Compound  Space group  Case  Theory  Result
Mg2SnGeN4  Pmn21  -1.5% uniaxial strain along [100], other dimensions held  PET-OMat-S+D3(BJ) (machine-learned potential)  E_strain 2.457 meV/atom; axial stress under uniaxial loading (tensile positive) -4.165 GPa
pyrochlore Lu2V2O7  -  at 6 GPa  PBEsol  V/N 10.6 Å³/atom